First-principles data

1. clean (0001) surface of cobalt, Zn atom (in C2H5Zn; bonded to C, and to 3 Co of the surface) of the adsorbed product of the step ZnEt2 → ZnEt* + Et*, coverage 1.19 per nm²: r²SCAN+rVV10 (remark: the product may have lower forms) bond length Zn-C 1.96 Å, shortest bond length Zn-Co (to the surface) 2.49 Å, longest bond length Zn-Co (to the surface) 2.54 Å, height above the adsorbate-free surface's top heavy atom 2.1 Å